First-principles data

When tetragonal (P42/nmc) ZrO2 co-doped with La on 12.5% and Ce on 6.25% of the cation sites, with compensating vacancies on 3.12% of the O sites (fully relaxed Zr26La4Ce2O62 supercell, one special quasi-random structure) is calculated with r²SCAN+rVV10 (remark: not checked against measurements; the tetragonal cell is distorted, and is tetragonal only on average), the Hill bulk modulus is 181 GPa and the Hill shear modulus is 70 GPa.
When the etch step *Hf + *OH + HCl(g) + H2O(g) → *Hf-Cl + H2O(g) + H2O(g) (HCl turning OH into H2O, with H2O as the proton's relay) on aminated monoclinic HfO2(001) with bridging NH2 and OH densities of 3.8 and 3.8 nm⁻² (1.06 nm^2 surface supercell) is calculated with r²SCAN+rVV10 (remark: the surface is metastable, as it has a lower form), the Bader charge of the reacting Cl atom at the transition state is -0.62 e.
When the intrinsic stacking fault on (111) in Rh (space group Fm-3m) (2% biaxial compressive strain in the plane) is calculated with RPBE on r²SCAN geometries (remark: not checked against measurements), the fault energy is 210 mJ/m².
We ran r²SCAN+rVV10 on the reaction O-H* + MoCl5 → O-MoCl4* + HCl at a full inhibitor layer of hexanethiol (bound by HexSH + OH* → C6H13S* + H2O; 4.5 per nm²) on non-crystalline Al2O3 with 7.2 surface OH groups per square nanometer (simulation cell cross-section 1.11 nm²) (remark: not checked against measurements; one patch of a glass that a learned potential made; the slab has a lower form) and found that its reaction energy (from the separated reactants to the separated products) is 0.36 eV.